Computed values

1. amorphous InGaZnO4, Ga atom (bonded to 4 O at 1.85 to 1.89 Å), defect-free, quenched sample 1: r2SCAN (remark: such values missed their lab check; a learned potential made the glass) ⁷¹Ga quadrupole coupling C_Q (eQV_zz/h) 12.8 MHz, asymmetry parameter of the nuclear quadrupole interaction 0.36